DFT results

Calculations on interstitial Ni in zinc-blende GaAs [F-43m] (charge 0, atom: As with 1 Ni at 2.39 Å and 4 Ga at 2.44 to 2.52 Å, 2.4 Å from the defect) with r2SCAN ΔSCF (remark: such values missed their lab check; one k-point can split like atoms by about 0.3 eV) yield a core-level As 3d binding-energy shift (relative to the perfect crystal) of -0.06 eV, an initial-state part of the As 3d shift (relative to the perfect crystal) of 0.02 eV and a final-state (screening) part of the As 3d shift (relative to the perfect crystal) of -0.08 eV.

With HSE06 ΔSCF on r2SCAN geometries, we obtain for $\mathrm{Si_{C}}$-$\mathrm{As_{Si}}$ in 4H-carborundum (4H polytype, charge -1, on the C site with 4 Si at 1.88 to 1.90 Å and the Si site with 4 C at 1.88 to 1.89 Å, atom: As with 3 C at 2.06 to 2.07 Å and 1 Si at 2.23 Å, part of the defect) (remark: such values missed their lab check) a core-level As 3d binding-energy shift (relative to As on Si's site at charge +1) of -2.87 eV.